Calculated properties

Rh2NdP2 (P4/nmm); mBEEF (remark: doubtful: the cell isn't fully relaxed); energy of formation -1.13 eV/atom
Pt8Ir (I4/mmm); HSE06 hybrid DFT (remark: doubtful: it includes the strain energy of another functional's geometry); energy of formation 0.04 eV/atom
Cu5Ag (Cmmm); r2SCAN meta-GGA; energy of formation 0.07 eV/atom
MnZrSr2O6 (Fm-3m); HSE06 hybrid DFT (remark: not the ground state); energy of formation -2.86 eV/atom
delta-GaSe (P6_3mc); PBEsol+D3(BJ); energy of formation -0.52 eV/atom; vs lab value: GaSe (phase not stated): formation enthalpy = -38.5 kcal/mol (298 K)
U4Pd3PtAu16 (P-43m); SevenNet-0 (machine-learned potential); energy of formation -0.13 eV/atom
ScNa2O6I (R-3); MACE-MPA-0 (machine-learned potential); energy of formation -1.82 eV/atom
NbSiSb (P4/nmm); AM05 (remark: doubtful: it includes the strain energy of another functional's geometry); energy of formation -0.51 eV/atom
ReMo3TaS10 (Cm); vdW-DF-cx (remark: doubtful: it includes the strain energy of another functional's geometry); energy of formation -1.10 eV/atom
Ba6NO3F2 (C2/m); SevenNet-0 (machine-learned potential); energy of formation -2.34 eV/atom
PbIn3Pd2 (Fmm2); DFT (PBEsol); energy of formation -0.36 eV/atom
Sn3Pd5Cu3 (Cm); DFT (PBEsol); energy of formation -0.35 eV/atom
MoNb3Ta2 (Amm2); PET-OMAD-S (machine-learned potential); energy of formation -0.04 eV/atom
Mo2WSTeSe4 (Cm); r2SCAN+rVV10; energy of formation -0.67 eV/atom
Ag4GeSb3Te8 (R-3m); HSE06 hybrid DFT; energy of formation -0.10 eV/atom
VSr2N3 (C2/c); HSE06 hybrid DFT (remark: doubtful: it includes the strain energy of another functional's geometry); energy of formation -1.23 eV/atom
LuSbI6 (C2), sheet, 1 layer; r2SCAN+D3(BJ); energy of formation -1.17 eV/atom
Nb2BaO6 (Pbam); SevenNet-0 (machine-learned potential); energy of formation -2.80 eV/atom
Cd2BaCs2S4 (C2/m); r2SCAN meta-GGA; energy of formation -1.40 eV/atom
La2Zn4Ge2CN (C2/m); r2SCAN meta-GGA; energy of formation -0.43 eV/atom
VNi12Sb3 (P4/mmm); HSE06 hybrid DFT; energy of formation -0.13 eV/atom
Ti3V3Pb2O (P1); r2SCAN meta-GGA; energy of formation -0.58 eV/atom
Al2BaO4 (Ama2); r2SCAN meta-GGA; energy of formation -3.39 eV/atom; vs lab value: Al2BaO4 (P63): formation enthalpy = -3.456 eV/atom (298 K)
VSc2C2 (C2/c); PET-MAD-S 1.6 (machine-learned potential); energy of formation -0.71 eV/atom